Simulation summary

| compound | space group | system | functional | remark | result | measured |
|---|---|---|---|---|---|---|
| ordered NiGe$_{0.5}$Si$_{0.5}$ | Pmn2$_1$ | +2% uniaxial strain along [010] | PBEsol | - | maximum first-shell Ge–neighbour separation r$_{max}$ 2.756 Å; mean ε$_{trans}$ -0.756 % | - |
| Zn$_5$SSe$_2$Te$_2$ | Imm2 | -1.6% uniaxial strain along [100] | r2SCAN | - | maximum first-shell Te–neighbour separation r$_{max}$ 2.604 Å; mean ε$_{trans}$ 0.450 % | - |
| GaScAs$_2$ | P3m1 | - | PBEsol | - | m$_e$* 0.75 m₀ | - |
| Ni$_6$PtFe | Pmm2 | +2% biaxial strain in the (010) plane, other dimensions held | MACE-MPA-0 (machine-learned potential) | - | total energy per atom referenced to zero strain 12.77 meV/atom; average in-plane stress (tensile positive) 8.303 GPa | - |
| Cu$_6$PtAg | P$\bar{6}$m2 | - | PBE | - | D$_{calc}$ 10.85 g/cc; mean nearest-neighbor separation 2.600 Å; a-axis lattice constant 5.291 Å; c 4.320 Å; mean distance d$_{avg}$ of the 12 nearest atoms from the Ag site 2.661 Å | - |
| orthorhombic perovskite TiBaO$_3$ | - | - | GLLB-SC | - | computed min. direct gap 4.332 eV | TiBaO3 (P4mm): smallest direct gap 3.05 eV (298 K, optical absorption) |
| InAuFeZr | P4mm | - | PBEsol | doubtful: it includes the strain energy of another functional's geometry | formation energy per atom -0.21 eV/atom | - |
| NiFe$_3$O$_4$ | Pmmm | -2% biaxial strain in the (001) plane | PET-OMat-S (machine-learned potential) | - | total energy per atom referenced to zero strain 5.789 meV/atom; average in-plane stress (tensile positive) -4.650 GPa | - |